Task: estimate the DD-PBE0 on HSE06 geometries result for the Sc_Hf–Y_Hf center in m-HfO2 (charge -1, spin 1/2, about C1 symmetry, nucleus: Hf with 7 O at 2.03 to 2.22 Å, 2.22 Å from the atom with the most spin) (remark: this charge is never the stable one; the isotropic part lacks core polarization).
Answer: isotropic ¹⁷⁷Hf hyperfine coupling a -14.3 MHz and axial ¹⁷⁷Hf hyperfine coupling b (A∥ = a + 2b) -0.64 MHz

Task: estimate the r2SCAN result for interstitial oxygen in amorphous gallium zinc oxide (Ga:Zn = 1:5) (mean value over the sites) (remark: a learned potential made the glass; not checked against measurements; it may sooner change its charge at most sites; a lower hop is often missed).
Answer: lowest single-hop barrier (charge 0, the O-O bond passes to another pair of O) 1.04 eV

Task: estimate the r2SCAN ΔSCF on HSE06 geometries result for an O atom (bonded to 2 Si at 1.63 to 1.65 Å with an angle of 168°; 5.4 Å from the defect's centre; 0.5 Å into the amorphous Si4O5N2 from the interface) at an N vacancy (charge -1; 1.6 Å into the amorphous Si4O5N2 from the interface) in a stack of Si4O5N2 on Si(001) (remark: atoms' shifts narrowly missed their lab check; one small model of the interface).
Answer: core-level O 1s binding-energy shift (relative to the same atom without the defect) -0.26 eV

Q: What does PBEsol on rescaled r2SCAN geometries give for a substrate-free layer, 3.06 nm thick, parallel to the (11-20) plane of WC in P-6m2 (21-atomic-layer-thick film) (remark: this method missed its lab check on elements' work functions)?
A: The work function is 4.71 eV.

Task: estimate the r2SCAN+rVV10//rev-vdW-DF2 result for the reaction Co(acac)* → Co(CH3C(O)CC(CH3)O)* + H* on Co/Si-terminated CoSi2(110) (acac: acetylacetonate) (remark: the same calculation in rev-vdW-DF2 missed its lab check; the surface itself rearranges; DFT didn't follow the whole path).
Answer: activation barrier from the adsorbed reactant 0.73 eV

Q: What does r2SCAN+rVV10//rev-vdW-DF2 give for the reaction CH2N* → CH2* + N* on Ni/Si-terminated NiSi(010) (axes b < a < c) (remark: the same calculation in rev-vdW-DF2 missed its lab check)?
A: The activation barrier from the adsorbed reactant is 1.36 eV.

Task: estimate the optB88-vdW//rev-vdW-DF2 result for N2O on CH2CHCHCH2-precovered Ru(0001) (2.0 CH2CHCHCH2/nm²) (surface cell area 1.02 nm²) (remark: the same calculation in rev-vdW-DF2 missed its lab check on clean surfaces).
Answer: adsorption energy (negative if bound) -1.50 eV

Q: What does HSE06 give for an N vacancy with added 2 H near the interface of Si3N4 on the polar faces of GaN (1.5 Å into the amorphous Si3N4 from interface 1, the Ga face, (0001), of GaN against Si3N4) (remark: one site in one model; the defect moves or rebonds away from this site; not checked against measurements)?
A: The binding energy (positive if bound) relative to 2 free H atoms (charge +1 before and after) is 5.70 eV, the binding energy (positive if bound) relative to 2 free H atoms (charge -1 before and after) is 4.75 eV, the binding energy (positive if bound) relative to 2 free H atoms (Fermi level at mid-gap of GaN) is 5.70 eV and the binding energy (positive if bound) relative to 2 free H atoms (Fermi level at the CBM of GaN) is 4.75 eV.

Q: What does transition-state theory on r2SCAN+rVV10 with PBEsol's prefactor give for an isolated Pt adatom at the B-type step (triangular microfacet) on Hf(0001) (remark: this method missed its lab check on barriers; the slab's magnetism may be an artefact)?
A: The rate per path of descending the step by a hop (25 °C) is 1.4e-14 s⁻¹, the rate per path of descending the step by a hop (100 °C) is 2.5e-09 s⁻¹, the rate per path of descending the step by a hop (250 °C) is 0.0026 s⁻¹ and the rate per path of descending the step by a hop (400 °C) is 5.5 s⁻¹.

Task: estimate the r2SCAN ΔSCF on r2SCAN+rVV10 geometries result for a Si atom (in C4H13N2OSi; bonded to O and 2 N, and to O of the surface) of the adsorbed product of the step O-SiH(NMe2)2* + H2O2 → O-Si(NMe2)2(OH)* + H2O (earlier: SiH(NMe2)3 binds at O-H and loses NMe2 as HNMe2) on silanol-terminated SiO2 (α-cristobalite, (101) face) with 4.9 single ≡Si–OH sites per nm² (coverage 0.61 × 10¹⁴ cm⁻²) (remark: not checked against measurements; the product may have lower forms).
Answer: core-level Si 2p3/2 binding-energy shift (relative to Si bonded to H and 3 N in gaseous SiH(NMe2)3) 1.61 eV, initial-state part of the Si 2p3/2 shift (relative to Si bonded to H and 3 N in gaseous SiH(NMe2)3) 1.93 eV and final-state (screening) part of the Si 2p3/2 shift (relative to Si bonded to H and 3 N in gaseous SiH(NMe2)3) -0.32 eV

Task: estimate the DD-RSH-CAM result for a Zn_i center in ordered Ga0.875Al0.125As in F-43m (ordered alloy) (remark: a lower state may be missing; spin-orbit coupling matters here, and is left out; a charge may not be stable; this method missed its lab check).
Answer: transition level above valence band (+2/+1) 1.12 eV, transition level below conduction band (+2/+1) 0.59 eV, transition level above valence band (+1/0) 1.19 eV and transition level below conduction band (+1/0) 0.52 eV

Q: What does r2SCAN give for K on Al's site in GaAl3P4 in P-43m (an ordered alloy) (remark: this charge state isn't settled)?
A: The distance from the K atom to its nearest neighbour, P (charge +1) is 2.84 Å and the displacement of the K atom from the lattice site (charge +1) is 0.67 Å.

Q: What does ωB97M-V/SMD//B3LYP-D4 give for the intermediate in the aqueous cleavage of the Ga-N bond of Ga(NH2)2(NH3)-NHGa(NH2)2(NH3) (a cluster model of GaN) by H3PO4 (3 further explicit waters, etchant at 1 mol/L, a path on which the metal first binds the new group; at this point: with the bond whole and a new group other than water on the metal)?
A: The Ga-N Wiberg bond order (bond to the leaving group) is 0.44, the intrinsic atomic orbital charge on the central Ga is 1.20 e and the intrinsic atomic orbital charge on the leaving N is -0.92 e.

Task: estimate the DD-PBE0 on HSE06 geometries result for the C_Ge–V_Ge center in Ge (at the measured lattice, charge -2, spin 1, about Cs symmetry, nucleus: Ge with 4 Ge at 2.46 to 2.49 Å, 7.11 Å from the atom with the most spin, mean of 2 alike) (remark: the isotropic part lacks core polarization).
Answer: isotropic ⁷³Ge hyperfine coupling a -4.11 MHz and axial ⁷³Ge hyperfine coupling b (A∥ = a + 2b) -1.04 MHz

Q: What does HISS give for substitutional W on the Hf site near the interface of amorphous HfO2 on monolayer WSe2 (3.4 Å into the amorphous HfO2 from interface 1, at a site bonded to 6 O, Fermi level at the VBM of monolayer WSe2, against bcc W and hcp Hf) (remark: one site in one model; a hybrid's energy for a metal is a doubtful reference; not checked against measurements)?
A: The formation energy (charge +2) is 4.28 eV, the formation energy (charge +1) is 4.66 eV, the formation energy (charge 0) is 5.85 eV, the formation energy (charge -1) is 8.14 eV and the formation energy (charge -2) is 11.20 eV.

Task: estimate the PBEsol result for (La, Sc) co-doped Ruddlesden-Popper Sr4Ti3O10 (1 La on Sr sites and 1 Sc on Ti sites per 2 formula units) (lowest-energy ordering found, relaxed to zero stress, SG P1, in-plane axes of the ideal Ruddlesden-Popper cell labeled a ≤ b) (remark: the same calculation in r2SCAN+rVV10 missed its lab check; the Ruddlesden-Popper cell can't hold tilts that may lower it; the cell is polar, so this may be a frozen ferroelectric's response).
Answer: soft-mode frequency along a 94 cm-1, soft-mode frequency along b 126 cm-1, soft-mode frequency along c 182 cm-1, soft-mode share of the ionic permittivity along a 0.14, soft-mode share of the ionic permittivity along b 0.13 and soft-mode share of the ionic permittivity along c 0.12